crystal & symmetry & theory & V/N [Å^3/atom] \\
\hline
NbHf2FeO8 & Cmm2 & DFT (LDA) & 11.4 \\